At the DFT (PBE) level, GaAlAs2 (space group Pmn21) shows a transverse speed of sound in a polycrystal of 3.050 km/s and an elastic Debye temperature of 351.0 K.

According to PBE+D3(BJ), Hf2ZrTiS8 (space group P2/m) ([010], [001] shear strain component = +3.38%) has a hole mass (harmonic mean over directions) of 0.532 m_e, an energy relative to the unstrained cell of 1.003 meV/atom and a shear stress of 0.472 GPa.

At the DFT (r2SCAN) level, Ag2InSn (space group Cmmm) (+1% (010) biaxial strain) shows a lattice constant a of 6.242 Å, a lattice constant b of 8.586 Å, a lattice constant c of 3.186 Å, a density of 8.737 g/cm³, a mean distance to the nearest neighbour of 3.095 Å and a shortest distance from Sn to its first shell of neighbours of 3.095 Å.

At the DFT (PBEsol) level, Mn2FeNi (space group P4/mmm) (+0.5% (100) biaxial strain) (remark: doubtful) shows a density of states within about 0.2 eV of the Fermi level of 1.385 states/eV per atom, a mean Fermi velocity of 2.628 10⁵ m/s, an energy relative to the unstrained cell of 0.691 meV/atom and a mean in-plane stress, positive in tension of 2.148 GPa.